optB88-vdW gives the (100) face of tetragonal SrPd₂InSi (space group P4/nmm) (t_film = 8.7 Å) a work function of 3.82 eV. HISS predicts that trigonal La₁₀ZnAgPb₆ (space group P3̄1m) has a volume of 32.6 Å³/atom.